Computed values

[r2SCAN+rVV10] AlPd₆ in R-3m: net moment = 0.00 μB/atom
[r2SCAN meta-GGA] Nb₄TiS₈ in P6₃/mmc: net moment = 0.01 μB/atom
[r2SCAN+rVV10] Tl₄TeSe₅ in P-1: net moment = 0.00 μB/atom
[r2SCAN meta-GGA] La7Pd3 in P63mc: net moment = 0.00 μB/atom
[r2SCAN+rVV10] MgCaO₂ in R-3m: net moment = 0.00 μB/atom
[vdW-DF-cx] GeSb₂Se₄ in R-3m: net moment = 0.00 μB/atom
[r2SCAN+D4] Bi₃SbTe₆ in P2₁/m: net moment = 0.00 μB/atom
[r2SCAN+rVV10] Cu₃Pd₄Sb in P4/mmm: net moment = 0.00 μB/atom
[DFT (PBEsol)] InHf3N2 in P63/mmc: net moment = 0.00 μB/atom
[r2SCAN meta-GGA] Ag8Al7WO16 in P-3m1 (remark: the magnetic order is undecided): net moment = 0.08 μB/atom
[r2SCAN meta-GGA] Pd₄SrP₃ in P4/mmm: net moment = 0.00 μB/atom
[r2SCAN+rVV10] Be₂MgTe₃ in Cmc2₁: net moment = 0.00 μB/atom
[r2SCAN meta-GGA] AlMg₂Sc in Pmmm: net moment = 0.00 μB/atom
[r2SCAN meta-GGA] HfSc₇B₁₆ in P6/mmm: net moment = 0.00 μB/atom
[DFT (PBEsol)] Mn₂SiS₄ in Pnma: net moment = 0.00 μB/atom
[r2SCAN meta-GGA] PtSc₂Ge in Amm2: net moment = 0.00 μB/atom
[r2SCAN meta-GGA] Ga₃Cu₂Hf₃ in Cmcm: net moment = 0.00 μB/atom
[rev-vdW-DF2] ScHBr₂ in P6₃/mmc: net moment = 0.00 μB/atom
[HSE06 hybrid DFT] Sc₇LuLa₈O₂₄ in P-1: net moment = 0.00 μB/atom
[r2SCAN meta-GGA] CsC4O3N2H4Br in P21/c: net moment = 0.00 μB/atom
[r2SCAN meta-GGA] Th₃AsN₃ in R3m: net moment = 0.00 μB/atom
[r2SCAN+rVV10] ZrSc₃O in P4/mmm: net moment = 0.00 μB/atom
[r2SCANh] Mg2HgS3 in Fdd2: net moment = 0.00 μB/atom
[vdW-DF3-opt2] Nb₂Te in P4/nmm: net moment = 0.00 μB/atom
[HSE06 hybrid DFT] Ho₂CaO₄ in Fd-3m (remark: 4f moments left out): net moment = 0.00 μB/atom
[r2SCAN+rVV10] IrCa₄O₆ in R-3c (remark: the magnetic order is undecided): net moment = 0.09 μB/atom
[optB86b-vdW] Al₂Te₂S in Pmmn: net moment = 0.00 μB/atom
[r2SCAN meta-GGA] Mo₃Ti₃B₄ in Amm2: net moment = 0.00 μB/atom
[r2SCAN+rVV10] CrLi₄O₅ in C2/c: net moment = 0.00 μB/atom
[r2SCAN+rVV10] MnSb₂S₄ in Pnma: net moment = 0.00 μB/atom
[r2SCAN meta-GGA] NaTeF₅ in Pnma: net moment = 0.00 μB/atom
[r2SCAN meta-GGA] Ti₁₅RhS₃₂ in R3m: net moment = 0.00 μB/atom